First-principles data

[r2SCAN with the RPA's correction] L21 Co2MnSi, V_Co (q = 0) center: RPA-corrected cobalt vacancy formation energy = 1.03 eV
[r2SCAN+rVV10] Rh2GaAs [No. 4]: shear modulus = 53 GPa, tensile modulus = 138 GPa